We ran r2SCAN+D3(BJ) on Hf2TiSSe5 in P3m1 and found that its heat of formation is -1.52 eV/atom.
When Cu2Nb2SeS5 in Cm, no. 8 is calculated with r²SCAN, the heat of formation is -0.80 eV/atom.
We ran PBEsol on CuZn2P2O8 in P-1, no. 2 and found that its heat of formation is -1.79 eV/atom.
When CrMnO2F2 in Cmmm is calculated with r²SCAN (remark: doubtful: it includes the strain energy of another functional's geometry), the heat of formation is -2.52 eV/atom.
When Y2BiC2 in I4/mmm, no. 139 is calculated with rMS-RPBEl, the heat of formation is 0.24 eV/atom.
We ran r²SCAN on Sr2Ca3Ni2 in C2/m, no. 12 and found that its heat of formation is 0.05 eV/atom.
We ran WC on MnNi6In in P4/mmm, no. 123 (remark: doubtful: it includes the strain energy of another functional's geometry) and found that its heat of formation is -0.08 eV/atom.
We ran r²SCAN on Au3AgIn3Sn2 in C2221, no. 20 and found that its heat of formation is -0.18 eV/atom.
We ran PBEsol on Pt2Tl3 in P-3m1, no. 164 and found that its heat of formation is -0.03 eV/atom.
When TaNi in Pm-3m is calculated with HSE06, the heat of formation is 0.01 eV/atom.
We ran TPSS on SrCuSe2 in P4/mmm (remark: doubtful: it includes the strain energy of another functional's geometry) and found that its heat of formation is -1.01 eV/atom.
When Cd4HgZnTe6 in P3m1, no. 156 is calculated with SG4, the heat of formation is -0.29 eV/atom.